Simulation summary

r2SCAN-D4/SMD//B3LYP-D4 gives the aqueous cleavage of the Ge-O bond of Ge(GeH3)3-OGeH3 (a cluster model of germanium's native oxide) by H2O2 (keeping its O-O bond) (3 further explicit waters, etchant at 1 mol/L, direct path with no adduct) (remark: this method missed its lab check; no saddle was found, so a constrained structure stands in for it) a Gibbs energy of the transition state relative to the separated reactants (Ge-O forms and Ge-O breaks, 25 °C) of 105.7 kJ/mol. rev-vdW-DF2 predicts that the surface reaction MoOCl₃_ads → MoOCl₂_ads + Cl_ads on Mo(110) with 8.0 × 10¹⁴ cm⁻² of preadsorbed Cl (cell cross-section 1.12 nm^2) (remark: the barrier may be too high, as the path starts above the reactants' lowest state) has a Mo-Cl bond length in the transition state (breaking bond) of 2.81 Å, a ν_imag of the transition state (magnitude, slab frozen) of 102 1/cm, a net adsorbate charge at the transition state from Bader analysis of -0.82 e and a ZPE correction to the forward barrier of -0.03 eV. DFT (r2SCAN) predicts that an O atom (bonded to 1 In and 2 Ga; 3.73 Å from the defect) at interstitial H (charge +1; as a hydroxyl; nearest metals Ga at 2.4 Å, Ga at 2.5 Å, Ga at 2.9 Å, Ga at 2.9 Å and In at 3.4 Å) in amorphous In-Ga-Zn oxide (In:Ga:Zn = 2:3:1) (remark: such values missed their lab check; a learned potential made the glass) has an electric quadrupole coupling constant C_Q of the O-17 nucleus of 5.71 MHz and a quadrupolar asymmetry of 0.45. PBEsol ΔSCF on r2SCAN+rVV10 geometries gives an I atom (in I3Ti; bonded to Ti, and to W of the surface) of reacted TiI4 (split into I3Ti (on W) and I (on W)) on clean (110) surface of tungsten (at a coverage of 0.88/nm²) (remark: not checked against measurements; other products may be lower) a core-level I 3d5/2 binding-energy shift (relative to I bonded to Ti in gaseous titanium tetraiodide, after adding the adsorbate-free surface's work function) of -1.44 eV. r2SCAN+rVV10 gives the band of the bend of OH bonded to La and Si (mixed with the antisymmetric Si-O stretch of O bonded to La and two Si; the highest in wavenumber of 3 such; one mode per cell) at the reacting site after the step La-O-H* + HfCl4 → La-O-HfCl3* + HCl (earlier: LaCp3 binds at O-H and loses Cp as CpH, then H2O replaces the grafted group's Cp with OH, releasing CpH (twice)) on α-cristobalite SiO₂(101) surface with 4.9 single silanol groups per nm² (supercell cross-section 1.6 nm²) (remark: not checked against measurements; the product may have lower forms) an out-of-plane IR intensity per cell of 120 km/mol. harmonic transition-state theory on optB88-vdW//rev-vdW-DF2 predicts that the H-elimination step cyclo[CCCH₂CHCHCHCHCH]* → cyclo[CCCH₂CHCCHCHCH]* + H* on an Rh(100) slab (remark: the same calculation in rev-vdW-DF2 missed its lab check on barriers) has a 200 °C forward rate constant, log10(k/s⁻¹) of 7.8, a 300 °C forward rate constant, log10(k/s⁻¹) of 8.7, a 400 °C forward rate constant, log10(k/s⁻¹) of 9.4 and a log₁₀(k_−1/s⁻¹), reverse step, per site with θ = 1 for each reacting adsorbate, T = 300 °C of 8.3. hybrid DFT (HSE06) predicts that the point defect Sb_Hf in zircon-type HfSiO₄ (charge 0, spin 1/2, about D2d symmetry, nucleus: O with 1 Si at 1.62 Å and 2 Hf at 2.11 to 2.27 Å, 4.54 Å from the atom with the most spin, mean of 4 alike) (remark: this charge is never the stable one) has an isotropic ¹⁷O hyperfine constant A_iso of -7.05 MHz, a ¹⁷O anisotropic hfi parameter (A∥ − a)/2 of -1.84 MHz, a net spin within the atom's Voronoi cell of 0.010 electrons, a spin-up minus spin-down s occupation in the atom's PAW sphere of 0.001 electrons and a p-projected spin magnetization within the atom's PAW sphere of 0.008 electrons. DFT (r2SCAN) predicts that the 13 non-hydroxyl O atoms (those within 4 Å of the defect) at interstitial H (charge -1; as a hydroxyl; nearest metals Zn at 2.3 Å, In at 2.4 Å, In at 2.5 Å, In at 3.0 Å and In at 3.2 Å) in amorphous 3:1:1 indium-gallium-zinc oxide (remark: not checked against measurements; a learned potential made the glass; it may ionize in a larger cell; metals trap two of the electrons, and in HSE06 such forms are almost never as stable as charge +1; without the cell's charged background, about 0.2 eV higher per unit of positive charge) has an average O 1s XPS binding-energy shift (initial-state approximation, referenced to the same atoms without the defect) of -0.09 eV. DFT (r2SCAN) gives S on O's site next to Ti on Hf's site in monoclinic HfO2 (P21/c) (in its lowest form at each charge) (remark: not checked against measurements) a lowest eigenvalue of the elastic dipole tensor in charge state 0 (positive for lattice expansion) of 5.7 eV, an intermediate eigenvalue of the elastic dipole tensor in charge state 0 (positive for lattice expansion) of 16.8 eV and a largest principal value of the elastic dipole tensor in charge state 0 (positive for lattice expansion) of 19.9 eV. r2SCAN on HSE06 geometries gives the point defect Co_In in bixbyite In₂O₃ (charge -1, spin 3/2, on the In site with 6 O at a mean 2.19 Å, about C2 symmetry, nucleus: In with 6 O at 2.15 to 2.24 Å, 3.32 Å from the atom with the most spin, mean of 2 alike) (remark: the sign means little, as η is near 1) a ¹¹⁵In nuclear quadrupole coupling constant of -90.5 MHz. DFT (r2SCAN) predicts that an ordered alloy with Al substituting for 1 of 16 Cu atoms in Cu (Fm-3m) (charge-neutral Cu₁₅Al supercell (Im-3m) under uniaxial tensile stress along [110]) has a stored elastic energy at 8.1% elongation of 20.4 meV/atom, a stored elastic energy at 8.8% elongation of 22.4 meV/atom and a stored elastic energy at 10% elongation of 26.0 meV/atom. ωB97M-V//ωB97X-D3(BJ) gives the gas-phase ligand exchange AlH2Cl + SiH4 → AlH3 + SiH3Cl a transmission coefficient κ (Eckart tunneling, highest TS, 100 °C) of 1, a transmission coefficient κ (Eckart tunneling, highest TS, 200 °C) of 1, a transmission coefficient κ (Eckart tunneling, highest TS, 300 °C) of 1 and a transmission coefficient κ (Eckart tunneling, highest TS, 400 °C) of 1. PBEsol ΔSCF on HSE06 geometries predicts that an O atom (bonded to 2 Si at 1.63 Å with an angle of 144°; 3.1 Å from the defect's centre; 1.0 Å into the Si from the interface) at a Si dangling bond (backed by three Si, a model of the Pb1 centre) with B in place of the Si (charge -1; spin moment 1 μB; 1.0 Å into the Si from the interface) in a stack of SiO2 on Si(001) (remark: atoms' shifts narrowly missed their lab check; one small model of the interface; the mean of any spin-split line; includes this model's interface dipole) has an O 1s XPS peak shift toward higher binding energy from the average position inside the amorphous SiO₂ before the defect is introduced of -2.14 eV. HSE06-D3(BJ)//r2SCAN+rVV10 predicts that the reaction O-SiMe2(NMe2)* + H2O → O-SiMe2(OH)* + HNMe2 (co-reactant's ligand exchange; following O-H* + SiMe2(NMe2)2 → O-SiMe2(NMe2)* + HNMe2; the grafted Si is bonded to one O of the surface) on amorphous InGaZnO₄ with a surface OH density of 6.9 nm⁻² (slab area 1.16 nm² per cell) (remark: not checked against measurements; includes a rearrangement after desorption; one patch of a glass that a learned potential made; the by-product is still bonded) has a ΔE for desorption of the volatile product of -0.64 eV. r2SCAN ΔSCF on r2SCAN+rVV10 geometries gives a C atom (in C4H13N2Si; bonded to 3 H and N; one of 4 alike) of the adsorbed product of the step O-H* + SiH(NMe2)3 → O-SiH(NMe2)2* + HNMe2 on hydroxylated wurtzite ZnO(10-10) (OH_t 3.0 nm⁻², OH_br 3.0 nm⁻², H₂O 3.0 nm⁻²) (at a coverage of 0.75/nm²) (remark: not checked against measurements; the product may have lower forms) an E_B(C 1s) − E_B(C 1s, C bonded to 3 H and N in gas-phase SiH(NMe2)3) of -0.70 eV, a C 1s core-level shift in the initial-state approximation, referenced to C bonded to 3 H and N in gaseous HSi(NMe2)3 of 0.29 eV and a final-state contribution to the C 1s core-level shift vs. C bonded to 3 H and N in gas-phase SiH(NMe2)3 of -0.99 eV. transition-state theory with Eckart tunneling on CCSD(T)//ωB97X-D3(BJ) predicts that the gas-phase protolysis Ta(CH3)3Cl2 + PH3 → Ta(CH3)3(PH2)Cl + HCl (remark: the same calculation in ωB97M-V missed its lab check on rates; its basis overbinds saddles with such heavy atoms, so the barrier is probably too low) has a log10 of the high-pressure-limit rate constant (cm³ molecule⁻¹ s⁻¹) at 100 °C of -34.2, a log10 of the high-pressure-limit rate constant (cm³ molecule⁻¹ s⁻¹) at 200 °C of -29.8, a log10 of the high-pressure-limit rate constant (cm³ molecule⁻¹ s⁻¹) at 300 °C of -26.8 and a log10 of the high-pressure-limit rate constant (cm³ molecule⁻¹ s⁻¹) at 400 °C of -24.7. DFT (r2SCAN) predicts that an O atom (bonded to 3 Ga; 1.56 Å from the defect) at interstitial H (charge +1; as a hydroxyl; nearest metals Ga at 2.4 Å, Zn at 2.5 Å, Zn at 2.5 Å, Ga at 2.6 Å and Ga at 2.8 Å) in amorphous Ga-Zn oxide (Ga:Zn = 5:1) (remark: not checked against measurements; a learned potential made the glass; without the cell's charged background, about 0.2 eV higher per unit of positive charge; with the core hole its sign may differ) has an O 1s binding energy shift without final-state effects, relative to the O average in the defect-free film of 0.28 eV and an initial-state O 1s core-level shift (CLS) from the same atom's binding energy in the pristine structure of 0.37 eV. ωB97X-D3(BJ) gives the transition state of the gas-phase addition Mo((CH3)3CN)2Cl2 + BCl3 → Mo(BCl2NC(CH3)3)((CH3)3CN)Cl3 (on the singlet potential energy surface) a r(B–Cl) for the bond being broken of 2.32 Å, a B-Cl Mayer bond order (breaking bond) of 0.43, a length of the developing molybdenum–chlorine bond of 2.55 Å, a Mayer bond order (MBO) of the Mo–Cl bond being formed of 0.89, a length of the developing boron–nitrogen bond of 1.50 Å and a Mayer bond order (MBO) of the B–N bond being formed of 0.99. r2SCAN+rVV10//rev-vdW-DF2 predicts that the decomposition of surface-bound CH₃CH₂OH to surface-bound CH₃CH₂O and H on Ir(111) with 2.9 coadsorbed CH₂CHCH₂ per nm² (cell cross-section 1.03 nm^2) (remark: the same calculation in rev-vdW-DF2 missed its lab check on clean surfaces' barriers; it binds differently on the clean surface) has a transition-state energy relative to that on the clean surface, both referenced to the gas phase of 0.18 eV. TASK predicts that interstitial O near the interface of amorphous SiO2 on amorphous InGaZnO4 (model 2) (5.2 Å into the amorphous InGaZnO4 from interface 2, bonded to 1 O at charge +2, bonded to 1 Si + 2 Zn at charge -2) (remark: one site in one model; the defect moves or rebonds away from this site; its depth differs with its charge; the same calculation in HSE06 missed its lab check) has an effective correlation energy U (negative for negative-U behavior), charge state +1 of 0.24 eV, an effective correlation energy U (negative for negative-U behavior), charge state 0 of 0.07 eV and an effective correlation energy U (negative for negative-U behavior), charge state -1 of 0.06 eV. DFT (r2SCAN) predicts that an O atom (bonded to 3 In and 1 Ga; 3.59 Å from the defect) at interstitial H (charge -1; as H on metal; nearest metals In at 1.8 Å, Ga at 2.4 Å, Ga at 2.9 Å, In at 2.9 Å and Zn at 3.0 Å) in amorphous 3:2:1 indium-gallium-zinc oxide (remark: not checked against measurements; a learned potential made the glass; usually not the lowest form at this charge; without the cell's charged background, about 0.2 eV higher per unit of positive charge; with the core hole its sign may differ) has an O 1s binding energy shift without final-state effects, relative to the O average in the defect-free film of -0.56 eV and an initial-state O 1s core-level shift (CLS) from the same atom's binding energy in the pristine structure of 0.07 eV. r2SCAN+rVV10 predicts that an O atom (bonded to H and O; donating an H bond to O) of intact adsorbed H2O2 on bare, unpassivated (-111) surface of the monoclinic polymorph of ZrO₂ (at a coverage of 0.75/nm²) (remark: at best metastable, as a reacted form is lower) has an O–H bond length of 0.99 Å, a bond distance R(O–O) of 1.45 Å, a hydrogen-bond distance from the donated H to the O acceptor of 1.73 Å and a z − z(top heavy atom of the adsorbate-free surface) of 1.6 Å. DD-PBE0 on HSE06 geometries predicts that the complex formed by a native C interstitial and vanadium replacing Si in 4H-SiC (4H polytype, charge +1, spin 1, on the quasi-cubic site of Si, about C3v symmetry, nucleus: Si with 4 C at 1.85 to 1.96 Å and 1 V at 2.58 Å, 2.58 Å from the atom with the most spin, mean of 3 alike) (remark: the ground state is unsure) has a net spin within the atom's Voronoi cell of 0.021 electrons. transition-state theory with Eckart tunneling on r2SCAN-D4//ωB97X-D3(BJ) predicts that the gas-phase insertion reaction of GeH₂ with Ta(CH₃)₃Cl₂ giving Ta(GeH₂CH₃)(CH₃)₂Cl₂ (remark: the same calculation in ωB97M-V missed its lab check on rates; part of the path wasn't followed, so the barrier may be higher; overstated, as the saddle lies below the reactants; may be far slower at low pressure) has a log10 of the high-pressure-limit rate constant (cm³ molecule⁻¹ s⁻¹) at 100 °C of -12.5, a log10 of the high-pressure-limit rate constant (cm³ molecule⁻¹ s⁻¹) at 200 °C of -12.8, a log10 of the high-pressure-limit rate constant (cm³ molecule⁻¹ s⁻¹) at 300 °C of -12.9 and a log10 of the high-pressure-limit rate constant (cm³ molecule⁻¹ s⁻¹) at 400 °C of -12.9.